Computed values

## wurtzite zinc(II) selenide
PBE0 results
calculated band gap Eg: 2.94 eV
expt.: band gap = 2.83 eV (wurtzite, 300 K, direct)

## hexagonal CdZn2Te3 (space group P63mc)
r2SCAN meta-GGA results
modulus of rigidity (Hill average): 19.74 GPa
E_VRH: 51.72 GPa
elastic stiffness constant C11: 71.74 GPa
elastic stiffness constant C12: 33.45 GPa
elastic stiffness constant C13: 26.57 GPa